{"compound": "InGa4AlP4Sb2", "space_group": "Cm", "method": "HSE06", "computed energy band gap [eV]": 0.59}
{"compound": "TaNb3S10", "space_group": "P1", "method": "GGA-PBEsol", "computed energy band gap [eV]": 0.22}
{"compound": "VPtS4", "space_group": "C2/m", "system": "two-dimensional structure, 2-layer-thick film", "method": "LDA", "computed energy band gap [eV]": 0.00}
{"compound": "Ti3IrO", "space_group": "Cmcm", "method": "PBEsol+DMFT", "computed energy band gap [eV]": 0.00}
{"compound": "MgCd3Zn2S6", "system": "(10-10) film, about 12 Å thick ({11-20} on the underlying hexagonal axes)", "method": "HSE06", "computed energy band gap [eV]": 3.26}
{"compound": "Nb2Rh3Zn", "space_group": "P4/mmm", "system": "(110) surface, 6.1 Å film", "method": "HSE06", "computed energy band gap [eV]": 0.00}
{"compound": "SrPt2In2", "space_group": "C2/m", "system": "(010) surface, 8.8 Å film", "method": "BEEF-vdW", "computed energy band gap [eV]": 0.00}
{"compound": "Zr3TaSe7Te", "space_group": "Cm", "system": "two-dimensional structure, 1-layer", "method": "HSE06+D3(BJ)", "computed energy band gap [eV]": 0.00}